Computed values

When a C atom (in a molecule with no bond to the surface; bonded to H, 2 C and Zr; one of 5 alike) of intact adsorbed ZrCp(NMe2)3 on OH-terminated α-cristobalite SiO2(101) bearing 4.9 single Si–OH groups per square nanometer (coverage 0.61 per nm²) is calculated with HSE06 ΔSCF on r²SCAN+rVV10 geometries (remark: not checked against measurements; at best metastable, as a reacted form is lower), the core-level C 1s binding-energy shift (relative to C bonded to H, 2 C and Zr in gaseous ZrCp(NMe2)3) is 0.42 eV.

When a C atom (bonded to H and 2 C; one of 3 alike) of intact adsorbed pyridine on HfO2 (amorphous, 6.7 surface OH per nm²) (coverage 0.84 per nm²) is calculated with r²SCAN ΔSCF on r²SCAN+rVV10 geometries (remark: not checked against measurements; one small patch, and a learned potential made the glass), the core-level C 1s binding-energy shift (relative to C bonded to H and 2 C in gaseous pyridine, a mean over 3 such atoms) is -0.84 eV, the initial-state part of the C 1s shift (relative to C bonded to H and 2 C in gaseous pyridine, a mean over 3 such atoms) is 0.41 eV and the final-state (screening) part of the C 1s shift (relative to C bonded to H and 2 C in gaseous pyridine, a mean over 3 such atoms) is -1.25 eV.

When a C atom (bonded to 3 H and C; one of 8 alike) of intact adsorbed Ti(OiPr)4 on amorphous Al2O3 with 7.2 OH per nm² (coverage 0.45 per nm²) is calculated with r²SCAN ΔSCF on r²SCAN+rVV10 geometries (remark: not checked against measurements; one small patch, and a learned potential made the glass; the surface is metastable, as it has a lower form; a bond of the surface opens), the core-level C 1s binding-energy shift (relative to C bonded to 3 H and C in gaseous Ti(OiPr)4) is -0.03 eV, the initial-state part of the C 1s shift (relative to C bonded to 3 H and C in gaseous Ti(OiPr)4) is 0.60 eV and the final-state (screening) part of the C 1s shift (relative to C bonded to 3 H and C in gaseous Ti(OiPr)4) is -0.63 eV.